In substituting for Mo in MoIr3 (P63/mmc) (16.7% In) was studied in DFT (r2SCAN), where its a-axis lattice constant equals 5.524 Å, its cell length c equals 4.425 Å, its average of the 12 shortest interatomic distances from the doping site equals 2.795 Å and its volumetric strain based on volume per atom equals 1.131 %.
Within DFT (r2SCAN), an Al substitutional on Be (Al_Be) in NaLiBe2P2 (P-3m1) (substituted fraction x = 1/8) is found to have an a-axis lattice constant of 3.684 Å, a cell length c of 8.109 Å, an average of the 3 shortest interatomic distances from the doping site of 2.311 Å and a volumetric strain based on volume per atom of 2.387 %.
Within DFT (r2SCAN), Ta2MnFe (Fm-3m) is found to have an a-axis lattice constant of 6.109 Å, a ρ of 13.77 g cm⁻³, an average nearest-neighbour interatomic distance of 2.645 Å and a minimum interatomic distance of 2.645 Å.
A Cd substitutional on Al (Cd_Al) in Ga3AlSb4 (Pm) (substituted fraction x = 1/4) was studied in DFT (r2SCAN), where its a-axis lattice constant equals 7.185 Å, its unit-cell parameter b equals 4.325 Å, its cell length c equals 7.523 Å, its average of the 4 shortest interatomic distances from the doping site equals 2.765 Å and its volumetric strain based on volume per atom equals 0.796 %.
A Sn substitutional on In (Sn_In) (next to 4 As) in InAlPAs (R3m) (12.5% Sn-doped) was studied in DFT (r2SCAN), where its a-axis lattice constant equals 4.091 Å, its cell length c equals 40.39 Å, its average of the 4 shortest interatomic distances from the doping site equals 2.637 Å and its volumetric strain based on volume per atom equals 0.546 %.
Within DFT-PBEsol, a Pt substitutional on Ag (Pt_Ag) in Pd4AgZn5 (P4/mmm) (substituted fraction x = 1/4) is found to have an a-axis lattice constant of 2.862 Å, a cell length c of 17.05 Å, an average of the 12 shortest interatomic distances from the doping site of 2.747 Å and a volumetric strain based on volume per atom of -0.520 %.
A Cl substitutional on Se (Cl_Se) (site 1 of 2) in La6SnP2Se3 (P-1) (substituted fraction x = 1/9) was studied in DFT (r2SCAN), where its a-axis lattice constant equals 4.370 Å, its unit-cell parameter b equals 8.739 Å, its cell length c equals 9.783 Å, its average of the 6 shortest interatomic distances from the doping site equals 3.136 Å and its volumetric strain based on volume per atom equals -0.408 %.
Within DFT-PBEsol, Ga3Al4P2As5 (I-4m2) is found to have an a-axis lattice constant of 3.969 Å and a cell length c of 39.17 Å.
A K substitutional on Sr (K_Sr) in SrZnF5 (C2/c) (substituted fraction x = 1/4) was studied in DFT (r2SCAN), where its a-axis lattice constant equals 9.378 Å, its unit-cell parameter b equals 6.593 Å, its cell length c equals 8.028 Å, its average of the 7 shortest interatomic distances from the doping site equals 2.587 Å and its volumetric strain based on volume per atom equals 1.367 %.
Within hybrid DFT (HSE06), Hg substituting for Zn in Y2ZnO4 (C2/m) (1 in 4) is found to have an a-axis lattice constant of 13.39 Å, a unit-cell parameter b of 3.557 Å, a cell length c of 9.790 Å, an average of the 2 shortest interatomic distances from the doping site of 1.961 Å and a volumetric strain based on volume per atom of 1.188 %.
Within DFT (r2SCAN), CdZn3S2Se2 (Pm) is found to have an a-axis lattice constant of 6.530 Å, a unit-cell parameter b of 3.977 Å and a cell length c of 6.940 Å.
Ag substituting for Pd (next to 2 As) in Pd10CdGaAs2 (Pmmm) (10% Ag) was studied in DFT (r2SCAN), where its a-axis lattice constant equals 3.945 Å, its unit-cell parameter b equals 7.039 Å, its cell length c equals 8.092 Å, its average of the 2 shortest interatomic distances from the doping site equals 2.658 Å and its volumetric strain based on volume per atom equals 1.383 %.
Li substituting for Pd (site 1 of 3) in Ca3La3Pd4 (C2) (1 in 12) was studied in DFT (r2SCAN), where its a-axis lattice constant equals 11.28 Å, its unit-cell parameter b equals 11.62 Å, its cell length c equals 4.155 Å, its average of the 9 shortest interatomic distances from the doping site equals 3.222 Å and its volumetric strain based on volume per atom equals 1.597 %.
Sb substituting for Se (site 6 of 6) in TiMo2Se6 (P3m1) (1 in 24) was studied in r2SCAN+rVV10, where its a-axis lattice constant equals 3.379 Å, its cell length c equals 19.15 Å, its average of the 3 shortest interatomic distances from the doping site equals 2.733 Å and its volumetric strain based on volume per atom equals -0.020 %.
A C substitutional on Si (C_Si) (site 7 of 7) in Sn3Ge2Si7 (P3m1) (substituted fraction x = 1/21) was studied in DFT (r2SCAN), where its a-axis lattice constant equals 4.036 Å, its cell length c equals 19.80 Å, its average of the 4 shortest interatomic distances from the doping site equals 2.166 Å and its volumetric strain based on volume per atom equals -2.974 %.
Sn6Ge7Si3 (Pm) was studied in DFT (r2SCAN), where its a-axis lattice constant equals 7.308 Å, its unit-cell parameter b equals 4.216 Å and its cell length c equals 13.85 Å.